Calculated properties

DFT (LDA) run on Ti3CuN2 (P63/mmc) finished: mean atomic volume = 11.0 Å³/atom
DFT-r2SCAN run on ZnSnPAs (No. 160) (remark: doubtful: the gap is so narrow that the bands may be inverted) finished: electron effective mass m* = 0.05 m₀
DFT-PBEsol run on ordered Pt3Si0.5Ge1.5 (No. 12), under uniaxial strain of +1.6% in the [100] direction, other dimensions fixed finished: density of states within about 0.2 eV of the Fermi energy = 0.380 states/eV per atom, energy difference ΔE with respect to the unstrained lattice = 3.423 meV atom⁻¹, longitudinal stress in uniaxial tension (+) or compression (−) = 4.241 GPa
SG4 run on dehydroxylated pyrophyllite (Al2Si4O11) (P-1), +1.5% uniaxial strain along [010], other dimensions held finished: calculated band gap = 4.38 eV